Crystal; Space group; Theory; Result
B2HfO6Sr; No. 148; r2SCAN+U ΔSCF, scaled to measurement; estimated energy of Ce³⁺'s lowest 4f-5d absorption 4.04 eV
Cu2HfNiTe8; No. 164; r2SCAN+rVV10; calculated band gap 0.0 eV